Simulation summary

Q: What does r²SCAN+rVV10 give for NiAu2F8 (C2/m)?
A: The heat of formation is -1.48 eV/atom.

Q: What does RPA@r²SCAN give for Hf2ZrC (C2/m)?
A: The E_mix (ref. Zr3C and Hf3C, both Immm) is 6.652 meV atom⁻¹.

Task: estimate the DFT (r2SCAN) result for MgO6SrWY (No. 8) (keeping the CaMgYWO6 lattice) (remark: without LO-TO splitting).
Answer: highest-frequency Γ mode without LO–TO splitting 806 cm^-1

Task: estimate the hybrid DFT (HSE06) result for Ba4CaTe5 (I4/mmm).
Answer: calculated band-gap energy 2.24 eV

Q: What does r²SCAN+SOC give for MoSi4Ti2Zr (No. 6)?
A: The average volume per atom is 15.3 Å³ per atom.

Q: What does DFT (r2SCAN) give for Au2CuPd2Sn (R3m)?
A: The density of states N(E) averaged over approximately EF ± 0.2 eV is 0.364 states/eV per atom.

Task: estimate the r²SCAN+rVV10 result for PbSe (I4/mmm).
Answer: highest Gamma-point phonon wavenumber of the calculated cell 134.5 cm^-1

Q: What does HSE12 give for As2BaCu2Sr (No. 164) (remark: doubtful)?
A: The calculated band-gap energy is 0.65 eV.

Task: estimate the hybrid DFT (HSE06) result for Cu4PtTa (No. 216).
Answer: density of states N(E) averaged over approximately EF ± 0.2 eV 0.382 states/eV per atom

Task: estimate the BEEF-vdW result for Mo2NiPtTi8 (No. 139).
Answer: density of states N(E) averaged over approximately EF ± 0.4 eV 1.352 states/eV per atom

Q: What does DFT (r2SCAN) give for Au3HfNaTe4 (No. 215)?
A: The calculated band-gap energy is 0.84 eV.

Task: estimate the PET-OMAD-S (machine-learned potential) result for CaIrRuSi2 (No. 119) (keeping the CaIrRuGe2 lattice) (remark: without LO-TO splitting).
Answer: highest-frequency Γ mode without LO–TO splitting 362 cm^-1